Calculated properties

r2SCAN meta-GGA predicts that a neutral vacant arsenic site (VAs) (site 1 of 3) in Ga7As5Sb2 [Imm2] (28-site supercell) (remark: doubtful) has a total spin magnetic moment of the cell of 0.111 μ_B and a largest local spin magnetic moment μ_spin of 0.018 μ_B.